Simulation summary

According to r²SCAN+rVV10, Br5ClIn6 (No. 71) has an electron effective mass mn* (density of states) of 0.40 m_e, a conduction-band effective DOS at 300 K of 6.3e+18 per cm³, a CB1–CB2 separation of 0.46 eV, a hole effective mass of 0.28 m_e, a mdh* of 0.62 m_e and an effective DOS Nv (T = 300 K) of 1.2e+19 per cm³.
According to r²SCAN, KLiRuF6 (P312) has an electron effective mass mn* (density of states) of 30 m_e, a conduction-band effective DOS at 300 K of 4.2e+21 per cm³, an E(next same-spin CB) − E(lowest CB) of 0.00 eV, a separation between the spin-up and spin-down conduction band minima of 1.80 eV, a hole effective mass of 49 m_e and a mdh* of 21 m_e.
At the r²SCAN+rVV10 level, CsAgPuCl5 (C2/c) shows an electron effective mass mn* (density of states) of 9.2 m_e, a conduction-band effective DOS at 300 K of 7e+20 per cm³, an E(next same-spin CB) − E(lowest CB) of 0.00 eV, a separation between the spin-up and spin-down conduction band minima of 1.61 eV, a mdh* of 17 m_e and an effective DOS Nv (T = 300 K) of 1.8e+21 per cm³.
According to r²SCAN, CuNaSSe2Zr (No. 12) has an electron effective mass mn* (density of states) of 2.7 m_e, a conduction-band effective DOS at 300 K of 1.1e+20 per cm³, a CB1–CB2 separation of 0.06 eV, a hole effective mass of 0.48 m_e, a mdh* of 1.5 m_e and an effective DOS Nv (T = 300 K) of 4.8e+19 per cm³.
At the r²SCAN level, BaNO2Ta (No. 123) shows an electron effective mass mn* (density of states) of 0.74 m_e, a conduction-band effective DOS at 300 K of 1.6e+19 per cm³, a CB1–CB2 separation of 0.08 eV, a hole effective mass of 0.38 m_e, a mdh* of 0.54 m_e and an effective DOS Nv (T = 300 K) of 1e+19 per cm³.
According to r²SCAN, Ba2Cu2TeSeF2 (P4mm) has an electron effective mass mn* (density of states) of 0.47 m_e, a conduction-band effective DOS at 300 K of 8.1e+18 per cm³, a CB1–CB2 separation of 0.42 eV, a hole effective mass of 0.85 m_e, a mdh* of 3.2 m_e and an effective DOS Nv (T = 300 K) of 1.5e+20 per cm³.
According to r²SCAN, BiMg2AlO6 (R3) has an electron effective mass mn* (density of states) of 0.45 m_e, a conduction-band effective DOS at 300 K of 7.7e+18 per cm³, a hole effective mass of 4.1 m_e, a mdh* of 10 m_e, an effective DOS Nv (T = 300 K) of 8.3e+20 per cm³ and an energy separation between the two highest valence bands of 0.00 eV.
According to r²SCAN+rVV10, Rb4Ce3YS8 (R-3m) has an electron effective mass mn* (density of states) of 0.83 m_e, a conduction-band effective DOS at 300 K of 1.9e+19 per cm³, an E(next same-spin CB) − E(lowest CB) of 0.00 eV, a separation between the spin-up and spin-down conduction band minima of 0.04 eV, a mdh* of 18 m_e and an effective DOS Nv (T = 300 K) of 1.9e+21 per cm³.
At the r²SCAN+rVV10 level, Cs2NaLuAs2 (cesium sodium lutetium arsenide) (No. 72) shows an electron effective mass mn* (density of states) of 0.54 m_e, a conduction-band effective DOS at 300 K of 9.9e+18 per cm³, a CB1–CB2 separation of 0.13 eV, a hole effective mass of 1.3 m_e, a mdh* of 2.3 m_e and an effective DOS Nv (T = 300 K) of 8.5e+19 per cm³.
According to r²SCAN+rVV10, C6H6MnO6S (No. 62) has an electron effective mass mn* (density of states) of 4.4 m_e, a conduction-band effective DOS at 300 K of 2.4e+20 per cm³, an E(next same-spin CB) − E(lowest CB) of 0.00 eV, a mdh* of 18 m_e, an effective DOS Nv (T = 300 K) of 2e+21 per cm³ and a valence-band separation Ev1 − Ev2 within the VBM spin channel of 0.00 eV.
At the r²SCAN+U level, MnFeSi2O6 (C2/c) shows an electron effective mass mn* (density of states) of 0.58 m_e, a conduction-band effective DOS at 300 K of 1.1e+19 per cm³, an E(next same-spin CB) − E(lowest CB) of 0.61 eV, a hole effective mass of 15 m_e, a mdh* of 10 m_e and an effective DOS Nv (T = 300 K) of 7.9e+20 per cm³.
According to r²SCAN, Na3SbO4 (P2/c) has an electron effective mass mn* (density of states) of 0.41 m_e, a conduction-band effective DOS at 300 K of 6.5e+18 per cm³, a CB1–CB2 separation of 2.59 eV, a hole effective mass of 7.4 m_e, a mdh* of 15 m_e and an effective DOS Nv (T = 300 K) of 1.5e+21 per cm³.
According to r²SCAN+U, AlAtNiO6 (No. 102) has an electron effective mass mn* (density of states) of 0.31 m_e, a conduction-band effective DOS at 300 K of 4.4e+18 per cm³, an E(next same-spin CB) − E(lowest CB) of 0.93 eV, a hole effective mass of 11 m_e, a mdh* of 12 m_e and an effective DOS Nv (T = 300 K) of 1e+21 per cm³.
At the r²SCAN level, SrPtIrO6 (strontium platinum iridium oxide) (No. 149) shows an electron effective mass mn* (density of states) of 6.2 m_e, a conduction-band effective DOS at 300 K of 3.9e+20 per cm³, an E(next same-spin CB) − E(lowest CB) of 0.24 eV, a hole effective mass of 3.4 m_e, a mdh* of 6.4 m_e and an effective DOS Nv (T = 300 K) of 4e+20 per cm³.
According to r²SCAN, IrSe2 (iridium selenide) (No. 62) has an electron effective mass mn* (density of states) of 1.6 m_e, a conduction-band effective DOS at 300 K of 5.3e+19 per cm³, a CB1–CB2 separation of 0.00 eV, a hole effective mass of 1.3 m_e, a mdh* of 2.9 m_e and an effective DOS Nv (T = 300 K) of 1.2e+20 per cm³.
According to r²SCAN+rVV10, C11H15NO3 (No. 2) has an electron effective mass mn* (density of states) of 3.9 m_e, a conduction-band effective DOS at 300 K of 1.9e+20 per cm³, a CB1–CB2 separation of 0.25 eV, a hole effective mass of 3.9 m_e, a mdh* of 5.3 m_e and an effective DOS Nv (T = 300 K) of 3.1e+20 per cm³.